crystal; symmetry; method; result
CuSb2S4; Fd-3m; r²SCAN; "unscreened plasma energy of free electrons 1.80 eV; lowest plasmon 17.78 eV; sunlight absorbed by an opaque piece 63 %; daylight through a 10 nm film 35 %; mean interband ε2 from 800 to 2500 nm 6.0"
Zr2IrGe2; P4/mbm; r²SCAN; "unscreened plasma energy of free electrons 2.17 eV; least unscreened plasma energy over polarisations 1.73 eV; lowest plasmon 19.21 eV; sunlight absorbed by an opaque piece 50 %; daylight through a 10 nm film 21 %; width of hyperbolic range 0.01 eV"
La3Se2S; I4/mmm; r2SCAN+rVV10; "unscreened plasma energy of free electrons 5.08 eV; least unscreened plasma energy over polarisations 4.63 eV; lowest plasmon 11.59 eV; plasmonic quality −ε1/ε2 at 633 nm 0.89; sunlight absorbed by an opaque piece 41 %; daylight through a 10 nm film 73 %"
Sc3Si5; Fdd2; r²SCAN; "unscreened plasma energy of free electrons 3.22 eV; least unscreened plasma energy over polarisations 2.70 eV; lowest plasmon 17.24 eV; sunlight absorbed by an opaque piece 43 %; daylight through a 10 nm film 19 %; width of hyperbolic range 0.00 eV"
PuNi2Si2; I4/mmm; r²SCAN; "unscreened plasma energy of free electrons 3.76 eV; lowest plasmon 17.45 eV; plasmonic quality −ε1/ε2 at 633 nm 0.01; sunlight absorbed by an opaque piece 45 %; daylight through a 10 nm film 38 %; mean interband ε2 from 800 to 2500 nm 35"
Ba2Rh2Ir3B4; Fmmm; r²SCAN; "unscreened plasma energy of free electrons 3.18 eV; least unscreened plasma energy over polarisations 2.73 eV; lowest plasmon 12.79 eV; sunlight absorbed by an opaque piece 51 %; daylight through a 10 nm film 30 %; width of hyperbolic range 0.00 eV"
Sr2Pd3Bi3; Immm; r2SCAN+rVV10; "unscreened plasma energy of free electrons 3.39 eV; least unscreened plasma energy over polarisations 2.92 eV; lowest plasmon 11.92 eV; sunlight absorbed by an opaque piece 51 %; daylight through a 10 nm film 38 %; width of hyperbolic range 0.00 eV"
HfZr3Sn2N2; P3m1; r²SCAN; "unscreened plasma energy of free electrons 5.42 eV; least unscreened plasma energy over polarisations 3.35 eV; lowest plasmon 15.49 eV; sunlight absorbed by an opaque piece 39 %; daylight through a 10 nm film 22 %; width of hyperbolic range 0.00 eV"
Ca2LaPt2; P21/m; r²SCAN; "unscreened plasma energy of free electrons 2.68 eV; least unscreened plasma energy over polarisations 2.43 eV; lowest plasmon 10.91 eV; plasmonic quality −ε1/ε2 at 633 nm 0.23; sunlight absorbed by an opaque piece 47 %; daylight through a 10 nm film 42 %"
MnInCr4S8; F-43m; r²SCAN; "unscreened plasma energy of free electrons 2.02 eV; lowest plasmon 19.94 eV; sunlight absorbed by an opaque piece 74 %; daylight through a 10 nm film 62 %; mean interband ε2 from 800 to 2500 nm 2.2"
ZrRhPd; Cmmm; r²SCAN; "unscreened plasma energy of free electrons 3.85 eV; least unscreened plasma energy over polarisations 3.34 eV; lowest plasmon 10.20 eV; sunlight absorbed by an opaque piece 45 %; daylight through a 10 nm film 16 %; width of hyperbolic range 0.00 eV"
La2Ni3AuGa4; P-4m2; r²SCAN; "unscreened plasma energy of free electrons 4.27 eV; least unscreened plasma energy over polarisations 3.16 eV; lowest plasmon 13.06 eV; plasmonic quality −ε1/ε2 at 633 nm 0.41; sunlight absorbed by an opaque piece 37 %; daylight through a 10 nm film 33 %"